DFT results

Task: estimate the r²SCAN result for Nb$_{2}$FeAu in P4/mmm.
Answer: N_4d(E$_{F}$) of Nb in states/(eV·Nb atom) 1.00, N_3d(E$_{F}$) of Fe in states/(eV·Fe atom) 0.68 and N_5d(E$_{F}$) of Au in states/(eV·Au atom) 0.14